First-principles data

DFT (r2SCAN) predicts that Fe4GaAl3 (Pmmm) has an energy of formation of -0.22 eV per atom.
r2SCAN+rVV10 predicts that KSn2Br5 (I4/mcm) has an energy of formation of -1.14 eV per atom.